Simulation summary

Formula, Symmetry, System, Method, Remark, Result
HfTiIr2Ag2Ga2, "P-4m2, No. 115", lattice parameters set to HfTiIr2Cu2Ga2 values, SG4, -, density of states within about 0.2 eV of the Fermi level 0.646 states/eV per atom
Sc2HfAu, "P4/mmm, No. 123", lattice parameters set to Sc2HfCu values, DFT (PBEsol), -, density of states within about 0.2 eV of the Fermi level 0.974 states/eV per atom; mean Fermi velocity 3.094 10⁵ m/s
TaRh2Ga, "I4/mmm, No. 139", -, vdW-DF-C09, -, density of states within about 0.2 eV of the Fermi level 0.396 states/eV per atom; mean Fermi velocity 3.392 10⁵ m/s
In2AlP3, "P-3m1, No. 164", "-3% (0001) biaxial strain, out-of-plane dimension fixed", WC, -, density of states within about 0.2 eV of the Fermi level 0.461 states/eV per atom
ScLaAgCu, "F-43m, No. 216", -, DFT-LDA, -, density of states within about 0.2 eV of the Fermi level 0.971 states/eV per atom
Ni2AuIn, "P4/mmm, No. 123", -, DFT (PBEsol), "doubtful: the average over energy may be far from the value at the Fermi level itself, and can even change the other way", density of states within about 0.2 eV of the Fermi level 0.320 states/eV per atom
Ca2Au4ZnGaIn2, "C222, No. 21", lattice parameters set to Ba2Au4ZnGaIn2 values, DFT (PBEsol), -, density of states within about 0.2 eV of the Fermi level 0.505 states/eV per atom
Hf2RhAu3, "P4mm, No. 99", "uniaxial [110] strain of +1%, laterally clamped", DFT (PBEsol), -, "density of states within about 0.2 eV of the Fermi level 0.447 states/eV per atom; energy relative to the unstrained cell 1.724 meV/atom; uniaxial stress, positive in tension 3.142 GPa"
VNiC, "P-62m, No. 189", -, LDA+SOC, -, density of states within about 0.2 eV of the Fermi level 0.897 states/eV per atom; largest spin moment on one atom 0.001 μB
LaZn2GaAl, Imm2, -, DFT-LDA, -, density of states within about 0.2 eV of the Fermi level 0.270 states/eV per atom
Sr2ZnCd3Ga2Si2, "C2, No. 5", -, DFT (PBEsol), -, density of states within about 0.2 eV of the Fermi level 0.244 states/eV per atom
Ga3AlN2Sb2, Cm, -, r2SCAN+D3(BJ)+SOC, doubtful, density of states within about 0.2 eV of the Fermi level 0.143 states/eV per atom
Pd5Sn, C2/m, +3% biaxial strain in the (010) plane, HSE12s, -, "density of states within about 0.2 eV of the Fermi level 0.349 states/eV per atom; energy relative to the unstrained cell 7.865 meV/atom; mean in-plane stress, positive in tension 2.572 GPa"
YPt2B2C, "I4/mmm, No. 139", -, AM05+SOC, -, density of states within about 0.2 eV of the Fermi level 0.359 states/eV per atom
Ti2VMoN2, "Imm2, No. 44", "uniaxial [001] strain of -3%, laterally clamped", HISS+SOC, -, density of states within about 0.2 eV of the Fermi level 0.384 states/eV per atom
InGeSb2, R-3m, -, DFT (PBEsol), -, density of states within about 0.2 eV of the Fermi level 0.508 states/eV per atom; mean Fermi velocity 9.952 10⁵ m/s; shear modulus (Hill average) 22.36 GPa; Young's modulus (Hill average) 59.87 GPa; elastic constant C11 94.52 GPa; elastic constant C12 37.52 GPa
SrScSb, "P4/nmm, No. 129", -, r2SCAN meta-GGA, -, "density of states within about 0.2 eV of the Fermi level 0.939 states/eV per atom; Drude plasma energy (mean over directions) 1.593 eV; Drude plasma energy (in the basal plane) 1.596 eV; Drude plasma energy (along c) 1.587 eV; resistivity times mean free path, ρλ (mean over directions) 36.91 10⁻¹⁶ Ω m²; resistivity times mean free path, ρλ (in the basal plane) 34.13 10⁻¹⁶ Ω m²"
Sc2Rh4Cu2B, "I4/mmm, No. 139", -, MS1, -, density of states within about 0.2 eV of the Fermi level 0.296 states/eV per atom
AgAuSn8, "C222, No. 21", "+2% (100) biaxial strain, out-of-plane dimension fixed", r2SCAN+SOC, doubtful, density of states within about 0.2 eV of the Fermi level 0.436 states/eV per atom; energy relative to the unstrained cell 7.789 meV/atom
MoAlGe, "P3_212, No. 153", lattice parameters set to MoSiGe values, r2SCAN+rVV10, -, density of states within about 0.2 eV of the Fermi level 0.554 states/eV per atom
ordered Sn0.25Si0.75, "P-6m2, No. 187", -, SCAN, -, density of states within about 0.2 eV of the Fermi level 0.093 states/eV per atom
Sr3ZnN, "Pm-3m, No. 221", -, PBEsol+D3(BJ), -, density of states within about 0.2 eV of the Fermi level 0.715 states/eV per atom
SrCd2Al3, P6/mmm, -, DFT (PBEsol), -, density of states within about 0.2 eV of the Fermi level 0.438 states/eV per atom; shear modulus (Hill average) 23.48 GPa; Young's modulus (Hill average) 61.73 GPa; elastic constant C11 86.32 GPa; elastic constant C12 30.19 GPa; elastic constant C13 42.64 GPa
Nb5Cr, "Cmmm, No. 65", -, HSE06 hybrid DFT, -, density of states within about 0.2 eV of the Fermi level 0.942 states/eV per atom